DFT results

ScAl in Pm-3m, free-standing 0.45 nm diameter [110] nanowire, 4 atoms per repeat, as Al2Sc2 / r2SCAN (remark: not checked against measurements; magnetic here, unlike the bulk, perhaps spuriously) / per-atom excess energy E_exc vs. bulk (0 K) 1.857 eV per atom / excess energy normalized by the nominal surface area at 0 K 1.75 J/m^2
palladium monosilicide in Pnma, orthorhombic, unsupported 1.68-nm-thick nanosheet with (100) faces, made, atomic layers: 24, termination: Si on Pd (both surfaces), as-cut outer layer spacing: 0.97 Å / RPBE on rescaled r²SCAN geometries (remark: not checked against measurements) / per-atom excess energy E_exc vs. bulk (0 K) 0.146 eV per atom / excess energy normalized by the nominal surface area at 0 K 1.29 J/m^2
ditungsten nitride in I4_1/amd, tetragonal, isolated [100] nanowire with a diameter of 0.57 nm, made, 9 atoms per unit cell, composition W6N3 / PBEsol on rescaled r²SCAN geometries (remark: not checked against measurements; partly reconstructed from the ideal cut) / per-atom excess energy E_exc vs. bulk (0 K) 1.414 eV per atom / excess energy normalized by the nominal surface area at 0 K 2.68 J/m^2
HfN in Fm-3m, free-standing 2.99 nm thick (111) film, 23 atomic layers, both faces Hf-terminated / r2SCAN (remark: not checked against measurements) / energy per atom relative to the bulk crystal at 0 K (excess atoms referenced to Hf metal) 0.098 eV per atom / surface energy per nominal area at 0 K (excess atoms referenced to Hf metal) 2.05 J/m^2
Al3Pt2 in P-3m1, trigonal, unsupported 0.44-nm-thick nanosheet with (10-10) faces, made, 4-atomic-layer slab with two Al-terminated surfaces / r2SCAN (remark: not checked against measurements) / energy per atom relative to the bulk crystal at 0 K (excess atoms referenced to Al metal) 0.622 eV per atom / surface energy per nominal area at 0 K (excess atoms referenced to Al metal) 1.37 J/m^2
Ru2Al3 in I4/mmm, free-standing 0.77 nm diameter [110] nanowire, 15 atoms per repeat, as Al9Ru6 / PBEsol on rescaled r²SCAN geometries (remark: not checked against measurements) / per-atom excess energy E_exc vs. bulk (0 K) 1.022 eV per atom / excess energy normalized by the nominal surface area at 0 K 2.34 J/m^2
triniobium aluminide in Pm-3n, cubic, unsupported 1.76-nm-thick nanosheet with (100) faces, made, 13 atomic layers thick, with two Al/Nb-terminated surfaces / r2SCAN (remark: not checked against measurements; magnetic here, unlike the bulk, perhaps spuriously) / energy per atom relative to the bulk crystal at 0 K (excess atoms referenced to Al metal) 0.244 eV per atom / surface energy per nominal area at 0 K (excess atoms referenced to Al metal) 1.95 J/m^2
tungsten silicide in I4/mmm, tetragonal, unsupported 2.95-nm-thick nanosheet with (110) faces, made, thickness of 13 atomic planes / RPBE on rescaled r²SCAN geometries (remark: not checked against measurements) / per-atom excess energy E_exc vs. bulk (0 K) 0.123 eV per atom / excess energy normalized by the nominal surface area at 0 K 2.13 J/m^2
ScAl2 in Fd-3m, cubic, unsupported 0.65-nm-thick nanosheet with (111) faces, made, atomic layers: 5, termination: Al on Sc (both surfaces), as-cut outer layer spacing: 1.64 Å / r2SCAN (remark: not checked against measurements) / energy per atom relative to the bulk crystal at 0 K (excess atoms referenced to Al metal) 0.331 eV per atom / surface energy per nominal area at 0 K (excess atoms referenced to Al metal) 0.97 J/m^2
AlOs in Pm-3m, cubic, isolated [100] nanowire with a diameter of 0.83 nm, made, 12 atoms per unit cell, composition Al6Os6 / PBEsol on rescaled r²SCAN geometries (remark: not checked against measurements) / per-atom excess energy E_exc vs. bulk (0 K) 1.203 eV per atom / excess energy normalized by the nominal surface area at 0 K 2.97 J/m^2
cobalt metal in Fm-3m, cubic, unsupported 1.84-nm-thick nanosheet with (110) faces, made, thickness of 15 atomic planes / RPBE on rescaled PBEsol geometries (remark: not checked against measurements) / per-atom excess energy E_exc vs. bulk (0 K) 0.161 eV per atom / excess energy normalized by the nominal surface area at 0 K 2.17 J/m^2
TaC in Fm-3m, free-standing 1.93 nm thick (111) film, 15 atomic layers, both faces Ta-terminated / r2SCAN (remark: not checked against measurements) / energy per atom relative to the bulk crystal at 0 K (excess atoms referenced to Ta metal) 0.144 eV per atom / surface energy per nominal area at 0 K (excess atoms referenced to Ta metal) 2.00 J/m^2
AlCu3 in Pmmn, orthorhombic, isolated [100] nanowire with a diameter of 0.94 nm, made, 24 atoms per axial period (Al6Cu18), setting with b longer than a / RPBE on rescaled r²SCAN geometries (remark: not checked against measurements) / per-atom excess energy E_exc vs. bulk (0 K) 0.435 eV per atom / excess energy normalized by the nominal surface area at 0 K 1.29 J/m^2
zirconium(III) nitride in Fm-3m, cubic, isolated [100] nanowire with a diameter of 1.03 nm, made, 32 atoms per unit cell, composition Zr16N16 / RPBE on rescaled r²SCAN geometries (remark: not checked against measurements) / per-atom excess energy E_exc vs. bulk (0 K) 0.438 eV per atom / excess energy normalized by the nominal surface area at 0 K 1.49 J/m^2
Os2Al3 in I4/mmm, free-standing 0.36 nm thick (101) film, 6 atomic layers, both faces Al-terminated and cut 0.59 Å above the next Al layer / PBEsol on rescaled r²SCAN geometries (remark: not checked against measurements) / energy per atom relative to the bulk crystal at 0 K (excess atoms referenced to Al metal) 0.826 eV per atom / surface energy per nominal area at 0 K (excess atoms referenced to Al metal) 1.76 J/m^2
HfAl3 in I4/mmm, tetragonal, isolated [110] nanowire with a diameter of 1.28 nm, made, D0₂₂ structure, 42 atoms per repeat, Al31Hf11 / RPBE on rescaled r²SCAN geometries (remark: not checked against measurements) / energy per atom relative to the bulk crystal at 0 K (excess atoms referenced to Hf metal) 0.549 eV per atom / surface energy per nominal area at 0 K (excess atoms referenced to Hf metal) 1.61 J/m^2